Calculated properties

- nitrogen at the Σ5 (001) twist grain boundary in face-centered cubic copper, one solute atom per 0.64 nm²: PBEsol (remark: the same calculation in r2SCAN missed its lab check) energy change on moving the solute from an interstitial site in bulk Cu to the most stable segregation site -0.65 eV
- O at the Cu(111)/TiN(111) coincidence interface with Ti-terminated TiN, one solute atom per 0.66 nm², matched at 4:3 surface cells, rotated by 30°, TiN strained by -2.4% and -2.4%: RPBE (remark: not checked against measurements; an idealized interface, with no sites tried inside the TiN) energy change on moving the solute from an interstitial site in bulk Cu to the most stable segregation site -2.86 eV
- oxygen segregated at the Cu(111)∥Ru(0001) coincidence interface, one solute atom per 0.72 nm², matched at 13:12 surface cells, rotated by 16.1°, Ru strained by -2.7% and -2.7%: RPBE (remark: not checked against measurements; an idealized interface, with no sites tried inside the Ru) energy change on moving the solute from an interstitial site in bulk Cu to the most stable segregation site -0.87 eV
- carbon at the coincidence-lattice interface of copper (111) with the oxygen-terminated (0001) face of α-quartz SiO2, substituting on the most open Cu site, one solute atom per 0.66 nm², matched at 4:1 surface cells, rotated by 0°, SiO2 strained by 2.8% and 2.8%: r2SCAN (remark: not checked against measurements; an idealized interface, with no sites tried inside the SiO2; an atom of the other material was displaced) ΔE_seg from a bulk Cu interstitial site (negative = attractive) -0.64 eV
- interfacial C at coincident Cu(111)/w-AlN(0001) (Al-terminated), one solute atom per 0.72 nm², matched at 13:9 surface cells, rotated by 13.9°, AlN strained by -2.2% and -2.2%: RPBE (remark: not checked against measurements; an idealized interface, with no sites tried inside the AlN) energy change on moving the solute from an interstitial site in bulk Cu to the most stable segregation site -0.62 eV
- nitrogen at the coincidence interface joining Cu(111) to bcc Ta(110), one solute atom per 0.78 nm², matched at 14:10 surface cells, rotated by 10.2°, Ta strained by 3.1% and -2.7%: r2SCAN (remark: not checked against measurements; an idealized interface, with no sites tried inside the Ta) energy change on moving the solute from an interstitial site in bulk Cu to the most stable segregation site -4.50 eV
- oxygen at the coincidence-lattice interface of copper (111) with the tantalum-terminated (0001) face of WC-type TaN, most stable interstitial site, one solute atom per 0.66 nm², matched at 4:3 surface cells, rotated by 30°, TaN strained by -0.6% and -0.6%: r2SCAN (remark: not checked against measurements; an idealized interface, with no sites tried inside the TaN) ΔE_seg from a bulk Cu interstitial site (negative = attractive) -2.69 eV
- O at the coincidence interface of Cu(111) with Si-terminated 3C-SiC(111), most stable interstitial site, one solute atom per 0.72 nm², matched at 13:9 surface cells, rotated by 13.9°, SiC strained by -1.4% and -1.4%: r2SCAN (remark: not checked against measurements; an idealized interface, with no sites tried inside the SiC) ΔE_seg from a bulk Cu interstitial site (negative = attractive) -2.67 eV